At the r2SCAN level, the (100) surface of In3GaAl2N6 (C2) (9.9 Å film) shows a surface energy of 1.9 J/m².
According to r²SCAN+SOC, a (1 0 0)-oriented surface of tetragonal hafnium ruthenium silicide Hf2RuSi2 (P4/mbm, tetragonal) (9.4-Å-thick slab) (remark: doubtful: it includes the strain energy of another functional's geometry) has a surface energy of 2.5 J/m².